Task: estimate the r²SCAN result for La$_{4}$ZrN$_{5}$ in I4.
Answer: interband contribution to ε$_{2}$ at 3 eV 4.2 and interband contribution to ε$_{2}$ at 5 eV 7.5

Task: estimate the r²SCAN result for ZrAl2Si in Cmcm.
Answer: interband contribution to ε$_{2}$ at 0.5 eV 23, interband contribution to ε$_{2}$ at 0.75 eV 24, interband contribution to ε$_{2}$ at 1 eV 29, interband contribution to ε$_{2}$ at 1.25 eV 35, interband contribution to ε$_{2}$ at 1.5 eV 48 and interband contribution to ε$_{2}$ at 2 eV 43

Q: What does r²SCAN give for HgCd3O4 in Pmn21?
A: The interband contribution to ε$_{2}$ at 0.5 eV is 4.6, the interband contribution to ε$_{2}$ at 0.75 eV is 4.0, the interband contribution to ε$_{2}$ at 1 eV is 3.5, the interband contribution to ε$_{2}$ at 1.25 eV is 3.1, the interband contribution to ε$_{2}$ at 1.5 eV is 2.8 and the interband contribution to ε$_{2}$ at 2 eV is 2.4.

Task: estimate the r²SCAN result for YMg$_{2}$Rh in Cmcm.
Answer: interband contribution to ε$_{2}$ at 0.5 eV 73, interband contribution to ε$_{2}$ at 0.75 eV 49, interband contribution to ε$_{2}$ at 1 eV 29, interband contribution to ε$_{2}$ at 1.25 eV 23, interband contribution to ε$_{2}$ at 1.5 eV 20 and interband contribution to ε$_{2}$ at 2 eV 15

Task: estimate the r²SCAN result for CaY in R$\bar{3}$m.
Answer: interband contribution to ε$_{2}$ at 3 eV 4.8 and interband contribution to ε$_{2}$ at 5 eV 2.9

Task: estimate the r²SCAN result for MgMnRuGa in F-43m.
Answer: interband contribution to ε$_{2}$ at 0.5 eV 18, interband contribution to ε$_{2}$ at 0.75 eV 20, interband contribution to ε$_{2}$ at 1 eV 32, interband contribution to ε$_{2}$ at 1.25 eV 29, interband contribution to ε$_{2}$ at 1.5 eV 24 and interband contribution to ε$_{2}$ at 2 eV 22

Q: What does r²SCAN give for TaPt$_{6}$Zn in P4/mmm?
A: The interband contribution to ε$_{2}$ at 0.5 eV is 13, the interband contribution to ε$_{2}$ at 0.75 eV is 22, the interband contribution to ε$_{2}$ at 1 eV is 39, the interband contribution to ε$_{2}$ at 1.25 eV is 41, the interband contribution to ε$_{2}$ at 1.5 eV is 41 and the interband contribution to ε$_{2}$ at 2 eV is 29.

Q: What does r²SCAN+rVV10 give for AsP$_{2}$ in C2/m?
A: The interband contribution to ε$_{2}$ at 3 eV is 11 and the interband contribution to ε$_{2}$ at 5 eV is 13.

Q: What does r²SCAN give for LaCu$_{9}$Zn$_{2}$ in I4$_{1}$/amd?
A: The interband contribution to ε$_{2}$ at 0.5 eV is 168, the interband contribution to ε$_{2}$ at 0.75 eV is 83, the interband contribution to ε$_{2}$ at 1 eV is 49, the interband contribution to ε$_{2}$ at 1.25 eV is 29, the interband contribution to ε$_{2}$ at 1.5 eV is 17 and the interband contribution to ε$_{2}$ at 2 eV is 8.4.

Q: What does r²SCAN give for Ca$_{2}$Au$_{3}$Ge$_{2}$ in C2/m?
A: The interband contribution to ε$_{2}$ at 0.5 eV is 37, the interband contribution to ε$_{2}$ at 0.75 eV is 32, the interband contribution to ε$_{2}$ at 1 eV is 41, the interband contribution to ε$_{2}$ at 1.25 eV is 33, the interband contribution to ε$_{2}$ at 1.5 eV is 26 and the interband contribution to ε$_{2}$ at 2 eV is 19.

Q: What does r²SCAN give for Ba$_{2}$PtGa in P2$_{1}$/m?
A: The interband contribution to ε$_{2}$ at 0.5 eV is 33, the interband contribution to ε$_{2}$ at 0.75 eV is 35, the interband contribution to ε$_{2}$ at 1 eV is 20, the interband contribution to ε$_{2}$ at 1.25 eV is 18, the interband contribution to ε$_{2}$ at 1.5 eV is 15 and the interband contribution to ε$_{2}$ at 2 eV is 13.

Q: What does r²SCAN give for BaCa$_{6}$Mg$_{6}$ in Immm?
A: The interband contribution to ε$_{2}$ at 3 eV is 3.9 and the interband contribution to ε$_{2}$ at 5 eV is 3.0.